{"formula": "Pb4P", "sg": "I4/mmm", "xc": "PBEsol", "volume [Å³ per atom]": 27.1}
{"formula": "In2PAs", "sg": "P-4m2", "case": "+1.5% [001] uniaxial strain", "xc": "GFN1-xTB (tight binding)", "volume [Å³ per atom]": 27.3}
{"formula": "MgZn7O8", "sg": "Pm", "case": "-1.5% uniaxial strain along [001]", "xc": "PBE", "volume [Å³ per atom]": 12.3}
{"formula": "InSbO2Se2", "sg": "Cmmm", "xc": "PBE", "volume [Å³ per atom]": 20.1}